compound  system  functional  remark  ⁷¹Ga quadrupole coupling constant (C_Q) [MHz]
non-crystalline InGaZnO4 formed by cooling at 3 kelvin per picosecond  Ga atom (bonded to 4 O at 1.80 to 1.89 Å), defect-free, quenched sample 4  r2SCAN with semicore states  such values missed their lab check; a learned potential made the glass  -20.7